| Crystal | Symmetry | Case | Functional | Density of electronic states g(E) within roughly 0.4 eV on either side of the Fermi level [states/eV per atom] | Spin polarisation of the electronic states near the Fermi level [%] | Maximum local spin moment [μB] |
|---|---|---|---|---|---|---|
| Ag3FeF7 | Cmmm, #65 | +5.4% shear strain between [100] and [001] | WC | 0.513 | 35.96 | 3.972 |